{"formula": "reaction [Ru(HO2)(OH)3(H2O)2] + H2O2 ⇌ [Ru(HO2)2(OH)2(H2O)2] + H2O in aqueous solution", "case": "ligand, in any protonation state: peroxide", "xc": "LC-ωPBE-D3(BJ)/SMD//B3LYP-D4 with no outer waters", "remark": "not checked against measurements, and ωB97M-V/SMD's mean absolute error on binding constants is 8.1 log units", "log K at 25 °C": 2.6}
{"formula": "aqueous conversion of [WO2F4]²⁻ to [WOF5(OH)]²⁻ by uptake of one neutral HF molecule", "xc": "PBE0-D3(BJ)/SMD//B3LYP-D4 with 12 explicit outer waters", "remark": "not checked against measurements, and ωB97M-V/SMD's mean absolute error on binding constants is 1.8 log units", "log K at 25 °C": -12.1}